{"formula": "SnCdGe2As4", "sg": "#1", "xc": "PET-OMat-S (machine-learned potential)", "arithmetic mean of the Voigt and Reuss shear moduli [GPa]": 16.28, "E_Hill [GPa]": 42.62, "ν_VRH": 0.309, "longitudinal sound speed in the polycrystalline material [km s⁻¹]": 3.354, "transverse elastic wave velocity in the polycrystal [km s⁻¹]": 1.763, "elastic-constant Debye temperature TD [K]": 196.2}
{"formula": "Hf4Ta4Ti7Mn", "sg": "#215", "xc": "SevenNet-l3i5 (machine-learned potential)", "arithmetic mean of the Voigt and Reuss shear moduli [GPa]": 14.62, "E_Hill [GPa]": 42.25, "stiffness matrix element C11 [GPa]": 142.3, "stiffness matrix element C12 [GPa]": 120.5, "stiffness matrix element C44 [GPa]": 17.81, "ν_VRH": 0.445}